[r²SCAN] tetragonal MnFeSi3 [No. 116]: D_calc = 5.32 g/cc, ΔE vs. competing phases = 178 meV per atom, E_coh per atom = 4.50 eV atom⁻¹, DOS(EF) = 0.29 per eV per atom
[r2SCAN+rVV10] monoclinic Pd2PtP4S2 [No. 14]: shear modulus of elasticity = 36 GPa, E = 95 GPa
[r²SCAN] chalcopyrite CuAlS2 [I-42d]: D_calc = 3.50 g/cc, ΔE vs. competing phases = -64 meV per atom, E_coh per atom = 4.32 eV atom⁻¹; vs measured: density 3.47 g/cm³ (chalcopyrite)
[r²SCAN] tetragonal Cu4Pb3Ge [No. 139]: shear modulus of elasticity = 18 GPa, E = 49 GPa
[r2SCAN+U with independent particles and r2SCAN+U's gap] trigonal Ta2V4O9 [No. 150]: polarization-dependent absorption edge shift = 0.00 eV, ion-clamped dielectric constant within the independent-particle approximation (IPA) = 7.23, absorption coefficient at 589 nm = 31.75 per μm, maximum theoretical power conversion efficiency (PCE) of a solar absorber layer 50 nm thick = 22.6 %
[r²SCAN] Bi5In2O12 [C2/m]: theoretical band-gap energy = 0.0 eV
[r2SCAN, Reuss's bound at 300 K] orthorhombic Tm2BeB3C2 [No. 26]: r2SCAN Reuss-averaged bulk modulus at 300 K = 162.9 GPa
[r2SCAN with independent particles and HSE06's gap, at 589 nm] triclinic LiMg11HgAu5Al6O24 [No. 2]: birefringence at 589 nm (if below the direct band gap) = 0.460, n at 589 nm (for ħω < direct Eg) = 2.42
[r2SCAN+U] CoTiTa2O8 [Immm]: net magnetization = 0.0 μB per atom
[r2SCAN+U] monoclinic FePt2SbO8 [No. 3]: E_form = -1.2 eV atom⁻¹
[HSEsol] orthorhombic cadmium silicon arsenide (CdSiAs2) [No. 26]: V/N = 23 A^3/atom
[r²SCAN] cubic tantalum dioxide (TaO2) [No. 225]: root-mean-square Fermi speed ⟨v_F²⟩^(1/2) = 1.77 10⁵ m/s, plasma frequency along the a axis = 1.90 eV, ωp,b = 1.90 eV, plasma energy along the c direction = 1.90 eV
[r2SCAN+rVV10] orthorhombic BeVF4 [No. 63]: D_calc = 3.39 g/cc, ΔE vs. competing phases = 35 meV per atom, E_coh per atom = 5.30 eV atom⁻¹
[HSE] orthorhombic Ba2ZnP2 [No. 72], carriers: both: smallest HSE06-calculated vertical energy difference between the electron band and the next band near the CB edge = 0.11 eV, smallest vertical energy difference, up to 5 eV, between the electron band and the next band near the conduction band edge in HSE06 = 0.11 eV, HSE06 hole effective mass along the lightest direction = 0.20 m_e, mh* in the heaviest direction (HSE06) = 13.86 m_e, density of states effective mass of holes calculated with the HSE06 hybrid functional = 2.82 m_e, assured hole DOS mass mdh calculated with the HSE06 hybrid functional = 2.80 m_e
[GGA-PBEsol] CrB-type molybdenum monoboride: shear modulus of elasticity = 206 GPa, E = 511 GPa; vs measured: MoB (α, I41/amd): Young's modulus 345 GPa (298 K)
[r2SCAN+rVV10] rhombohedral ordered SnSe0.8S0.2 [No. 160]: V/N = 27 A^3/atom
[r2SCAN+rVV10] rhombohedral ordered Ge0.25Si0.75 [No. 160]: incompressibility = 93 GPa
[r²SCAN] rhombohedral Ca6FeN5 [No. 161]: net magnetization = 0.2 μB per atom
[HSE] monoclinic PdVB5P6O26 [No. 3]: theoretical direct band gap = 2.01 eV
[r²SCAN] CsNbB2O6 [Pmn21]: E_form = -2.7 eV atom⁻¹
[Meep, on r2SCAN with the gap of HSE06] tetragonal SrTcO3 [No. 140]: ER of the wire-grid polarizer (WGP) at 365 nm = 28.3 dB, WGP transmission T (λ = 365 nm) = 65 %
[r²SCAN] Sc3N2S [P63/mmc]: shear modulus of elasticity = 124 GPa, E = 298 GPa
[r2SCAN+rVV10] orthorhombic Cd2AuInTe4 [No. 31]: D_calc = 6.46 g/cc, ΔE vs. competing phases = 46 meV per atom, E_coh per atom = 2.76 eV atom⁻¹
[r2SCAN with the coupling to phonons] tetragonal Li3Pd2H7 [No. 139], spin-orbit: if heavy: linear specific heat coefficient γel (r2SCAN, incl. any SOC correction) = 3.80 mJ/(mol K²)